First-principles data

With PBEsol, we obtain for ordered Mg0.5Hg0.25Cd0.25Te (space group P3m1, No. 156) a harmonic mean of the directional hole effective masses of 0.176 m_e and a median ħω of optical transitions of 3.933 eV.